Computed values

Co₄Si (I4/m)
functional: r2SCAN
imaginary dielectric function ε2 (interband only) at 0.5 eV: 79
imaginary dielectric function ε2 (interband only) at 0.75 eV: 36
imaginary dielectric function ε2 (interband only) at 1 eV: 29
imaginary dielectric function ε2 (interband only) at 1.25 eV: 27
imaginary dielectric function ε2 (interband only) at 1.5 eV: 23
imaginary dielectric function ε2 (interband only) at 2 eV: 18

Cs₃HSe₂O₈ phase III
functional: r2SCAN
number of 2p electrons per oxygen atom in filled states: 4.9
occupied O 2p band centre relative to the VBM: -1.72 eV

Sc3IrZn (Cmcm)
functional: r2SCAN
E_f: -0.6 eV atom⁻¹

Ca2Pd4Zn5 (Fmmm)
functional: r2SCAN
bulk modulus B0: 86 GPa